Computed values

glassy InGaZnO4, In atom (neighbours O at 2.12, 2.17, 2.19, 2.31 and 2.63 Å; H at 1.78 Å; nearest metal Zn at 3.08 Å; 1.78 Å from the defect) at an O vacancy holding one H (charge +1; as H on metal; the missing O was bonded to 1 In, 1 Ga and 1 Zn; nearest metals In at 1.9 Å, Ga at 2.3 Å, Zn at 2.4 Å, In at 2.8 Å and In at 3.4 Å) by LAK on r2SCAN geometries (remark: such values missed their lab check, which had only other elements; a learned potential made the glass) → ¹¹⁵In quadrupole coupling C_Q (eQV_zz/h) -296 MHz, quadrupolar asymmetry 0.78